Simulation summary

Q: What does r²SCAN give for a Zn substitutional on In (ZnIn) (site 6 of 6) in In₃P₂Sb (Cm) (1 in every 18 substituted) (remark: doubtful)?
A: The substitutional energy is 0.18 eV.

Task: estimate the r2SCAN+rVV10 result for a Zn substitutional on Fe (ZnFe) in FeMnSi₂ (P4/mmm) (1 in every 8 substituted).
Answer: substitutional energy 1.78 eV

Task: estimate the HSE result for Zn substituting for Ni in ScNi2Al3 (P63/mmc) (1 in 16) (remark: doubtful: it includes the strain energy of another functional's geometry).
Answer: substitutional energy 1.36 eV

Task: estimate the r²SCAN result for Al substituting for Si (site 1 of 10) in SnSi5 (P3m1) (1 in 30).
Answer: substitutional energy 0.21 eV

Q: What does MACE-MPA-0 (machine-learned potential) give for Ni substituting for Au (site 1 of 3) in Sr2MgAu4Ge3 (P-4m2) (1 in 16)?
A: The substitutional energy is 0.06 eV.

Task: estimate the r²SCAN result for a Cr substitutional on W (CrW) in MoS₂Se₂W (Pmn2₁) (1 in every 4 substituted) (remark: doubtful: it includes the strain energy of another functional's geometry).
Answer: substitutional energy 0.83 eV

Q: What does MACE-MPA-0 (machine-learned potential) give for As substituting for O in IrO2 (P42/mnm) (1 in 16)?
A: The substitutional energy is 3.91 eV.

Task: estimate the HSE result for a Si substitutional on As (SiAs) (site 2 of 2) in As₃GeLa₆S₂ (P1̄) (1 in every 9 substituted) (remark: doubtful: it includes the strain energy of another functional's geometry).
Answer: substitutional energy 2.34 eV

Task: estimate the GGA-PBEsol result for a Pd substitutional on Pt (PdPt) (site 1 of 2) in Al₁₆Pt₇Ti₆ (Fm3̄m) (1 in every 7 substituted).
Answer: substitutional energy 0.66 eV

Task: estimate the HSE result for a Ca substitutional on Mg (CaMg) in MgRhSb (F4̄3m) (1 in every 8 substituted).
Answer: substitutional energy 0.00 eV

Q: What does r²SCAN give for an O substitutional on N (ON) in GaN₂Ti₇ (Fm3̄m) (1 in every 8 substituted)?
A: The substitutional energy is -1.73 eV.

Task: estimate the r2SCAN+rVV10 result for a Pb substitutional on In (PbIn) in Al₄GaIn₂P₇ (Imm2) (1 in every 4 substituted).
Answer: substitutional energy 1.90 eV